First-principles data

| Crystal | Symmetry | Method | Remark | Calculated energy band gap [eV] |
|---|---|---|---|---|
| ZnGeAsP | Pmc2<sub>1</sub>, No. 26 | HSE06 | - | 0.5 |
| Bi<sub>2</sub>WO<sub>6</sub> (bismuth tungsten oxide) | I-42m, No. 121 | HSE06 | - | 4.0 |
| CsSi<sub>4</sub>(SeH)<sub>3</sub>Se<sub>7</sub> | R3, No. 146 | r2SCAN | - | 3.1 |
| InAlSiO<sub>4</sub> | P6<sub>3</sub>, No. 173 | r2SCANh | - | 2.4 |
| ErNbO4 | I41/a | HSE06 | 4f levels left out | 5.5 |
| Ag2PbHgCl6 | R3 | HSE06 | - | 3.0 |